Computed values

With CCSD(T)//ωB97X-D3(BJ), we obtain for the dissociative (e,2e) ionization of gas-phase HfF2(NH2) to NH2⁺ and neutral HfF2 (remark: not checked against measurements; the spin-orbit correction may lower a closed shell slightly too much) an E_th (thermochemical, 0 K) of 15.37 eV.

Calculations on the gas-phase dissociative ionization e⁻ + Ga(allyl)Me → Ga(allyl)⁺ + CH3 + 2 e⁻ with ωB97M-V//ωB97X-D3(BJ) (remark: not checked against measurements) yield an E_th (thermochemical, 0 K) of 8.40 eV.

With ωB97M-V//ωB97X-D3(BJ), we obtain for the gas-phase ion-pair formation e⁻ + SOCl2 → SCl2⁺ + O⁻ + e⁻ (remark: not checked against measurements) an E_th (thermochemical, 0 K) of 12.27 eV.

With ωB97M-V//ωB97X-D3(BJ), we obtain for the gas-phase ion-pair formation e⁻ + Zr(MeCp)2(OMe) → Zr(MeCp)(OMe)⁺ + MeCp⁻ + e⁻ (remark: not checked against measurements) an E_th (thermochemical, 0 K) of 8.37 eV.

With ωB97M-V//ωB97X-D3(BJ), we obtain for electron-induced heterolysis of gas-phase Rh(CO) into the Rh anion and the CO cation (remark: not checked against measurements; unsure, as CCSD(T) disagrees; an atom's spin-orbit lowering may be too small) an E_th (thermochemical, 0 K) of 15.36 eV.

Calculations on the gas-phase dissociative ionization e⁻ + Sb(CF3)Cl2 → Sb(CF3)Cl + Cl⁺ + 2 e⁻ with ωB97M-V//ωB97X-D3(BJ) (remark: not checked against measurements) yield an E_th (thermochemical, 0 K) of 16.32 eV.

With PBE0-D3(BJ)//ωB97X-D3(BJ), we obtain for the gas-phase dissociative electron attachment e⁻ + c-C4H2F6 → C4H2F5⁻ (SMILES F[C]1CC(F)(F)C1(F)F) + F (parent molecule: 1,1,2,2,3,3-hexafluorocyclobutane) (remark: not checked against measurements) an E_th (thermochemical, 0 K) of 3.29 eV.

With r2SCAN-D4//ωB97X-D3(BJ), we obtain for the gas-phase ion-pair formation e⁻ + ReO2(OH) → ReO2⁺ + OH⁻ + e⁻ (remark: not checked against measurements; a ground state's spin is unsure) an E_th (thermochemical, 0 K) of 12.74 eV.

With PBE0-D3(BJ)//ωB97X-D3(BJ), we obtain for dissociative electron capture by gaseous CBrI2 to give CBrI + I⁻ (remark: not checked against measurements) an E_th (thermochemical, 0 K) of -0.94 eV.

Calculations on the gas-phase dissociative ionization e⁻ + SiH3(StBu) → SiH2(StBu)⁺ + H + 2 e⁻ with r2SCAN-D4//ωB97X-D3(BJ) (remark: not checked against measurements) yield an E_th (thermochemical, 0 K) of 10.35 eV.

Calculations on the gas-phase dissociative electron attachment e⁻ + C6F12O → i-C3F7 + CF3CF2CO⁻ (parent molecule: perfluoro(2-methyl-3-pentanone)) with r2SCAN-D4//ωB97X-D3(BJ) (remark: not checked against measurements) yield an E_th (thermochemical, 0 K) of 1.41 eV.

With CCSD(T)//ωB97X-D3(BJ), we obtain for dissociative electron ionisation of isolated W(NO) (products: W⁺, NO, 2 e⁻) (remark: not checked against measurements; a large triples correction; a ground state's spin is unsure) an E_th (thermochemical, 0 K) of 10.55 eV.